DFT results

HSE06 predicts that Al substituting for Zn in Mg2ScZn (P4mm) (1 in 8) has a substitution energy of 0.1 eV.
r²SCAN+SOC gives the (100) face of yttrium palladium silicide YPd2Si2 (I4/mmm) (12.3 Å thick film) a specific surface energy of 1.7 J/m2.
r2SCAN gives the (11-20) surface of BaCuTeO6 (P312) (5.1 Å film) a specific surface energy of 0.9 J/m2.
MS0 gives the point defect Se_P in Zn3PBrI2 (Pm) (1-in-4 replacement) a theoretical widest band gap in the vicinity of the Fermi level of 1.990 eV and a theoretical energy separation between the highest filled and lowest empty states of 0.000 eV.
PBEsol predicts that the point defect Ta_Mg in MgSiO3 ilmenite (1-in-8 replacement) has a theoretical widest band gap in the vicinity of the Fermi level of 4.608 eV and a theoretical energy separation between the highest filled and lowest empty states of 0.847 eV. Measurements on undoped MgSiO3 (enstatite, Pbca) find a band gap of 8.8 eV (300 K, normal-incidence specular reflectance).
HSE06 gives the (010) face of AgAu3Sn intermetallic (C2/c) (14.8 Å thick film) a work function Φ of 4.7 eV.
HSE06 gives the point defect Sn_Al in antiperovskite Sm3AlC (1-in-8 replacement) a substitution energy of -1.8 eV.
HSE06 predicts that Cl substituting for Te in Sc6IrTe2 (P31m) (1 in 12) has an electronic density of states near the Fermi level (within about 0.4 eV) of 0.566 states/eV per atom.
r²SCAN+D3(BJ) gives ordered SiS0.5Se1.5 (Cm) a lattice parameter a of 11.35 angstrom, a lattice parameter b of 5.751 angstrom, a c-axis lattice parameter of 5.807 angstrom and an interaxial angle β in the conventional cell of 120.5 °.
r²SCAN+SOC gives the (10-11) face of Sr6Rh2Ag intermetallic (P-31m) (9.5 Å thick film) (remark: doubtful: it includes the strain energy of another functional's geometry) a specific surface energy of 0.5 J/m2.
PBEsol predicts that the point defect Fe_Pt in Pt2Sn3 intermetallic (P63/mmc) (8.33% Fe doping) (remark: doubtful: differences from other cells or methods may come from unequal k-meshes, smearings or other settings) has an electronic density of states near the Fermi level (within about 0.4 eV) of 0.361 states/eV per atom.
LDA gives the (110) surface of Pd8In (I4/mmm) (11.8 Å film) an electronic density of states near the Fermi level (within about 0.2 eV) of 1.301 states/eV per atom.
HSE06 predicts that the point defect Se_S (site 1 of 3) in enargite-type Cu3PS4 (1-in-16 replacement) has a theoretical widest band gap in the vicinity of the Fermi level of 2.149 eV and a theoretical energy separation between the highest filled and lowest empty states of 2.149 eV.
HSE06 gives a (111) surface slab of Mn3Rh intermetallic (roughly 8 angstroms thick) a work function Φ of 4.8 eV.
HSE06 gives the ordered Hf0.2Zr0.8Zn (110) surface (P4/mmm) (4.6 Å thick film) (remark: doubtful: it includes the strain energy of another functional's geometry) a specific surface energy of 1.9 J/m2.
PBEsol gives the cesium strontium cadmium arsenide Cs2SrCdAs2 (P-4m2) an elastic stiffness c44 of 7.87 GPa, an isotropic Poisson ratio (VRH) of 0.277, a longitudinal acoustic velocity (polycrystalline average) of 2.768 km/s, a speed of sound (shear waves, polycrystal) of 1.537 km/s and a θ_D from elastic constants of 156.6 K.